DFT results

crystal, space group, case, functional, remark, result
Sc2InAl2N5, C2/m, -, DFT (PBE), -, unit cell dimension a 10.39 Å; b-axis lattice constant 3.095 Å; lattice constant c 7.567 Å; density 5.141 g/cm3; mean nearest-neighbor separation 2.134 Å; conventional unit cell angle β 119.2 deg
PbCaZr2O6, P4/mmm, -, rev-vdW-DF2, doubtful, electron band mass 0.71 m_e
Sr2TiCoO6, P4/mmm, -, DFT-LDA, -, N(E) within ~0.2 eV of E_F 0.428 states/eV per atom; degree of spin polarisation around E_F -86.93 %
orthorhombic ordered CdS0.75Se0.25, "Amm2, No. 38", +1.5% uniaxial deformation along [010], HSE06 hybrid DFT, -, theoretical VBM–CBM gap 1.8 eV
In2GaAlSe6, -, "atomically thin sheet, under an in-plane biaxial strain of +3%", revPBE+D3(BJ), -, directionally averaged hole effective mass (harmonic mean) 0.547 m_e
trigonal ordered Ge0.5Si0.5O2, "P312, No. 149", -, MACE-MPA-0+D3(BJ) (machine-learned potential), -, formation energy per atom -2.4 eV atom⁻¹
rhombohedral NiAl, "R-3m, No. 166", ε_biax = +0.8% in the (0001) plane, EAM (force field), without LO-TO splitting, highest phonon wavenumber at q = 0 (without LO–TO splitting) 370 cm^-1
GaBP2, R3m, on the lattice of AlBP2, DFT-LDA, -, c33 281.4 GPa; c44 73.99 GPa; ν (Hill average) 0.203; longitudinal sound speed in the polycrystalline material 7.601 km/s; transverse acoustic velocity v_T in polycrystalline form 4.641 km/s; Debye temperature derived from elastic moduli 612.2 K